Computed values

gaseous WMe3, name: trimethyltungsten by ωB97M-V//ωB97X-D3(BJ) (remark: a ground state's spin is unsure) -> energy of the optimised cation relative to the vertically ionised molecule -0.30 eV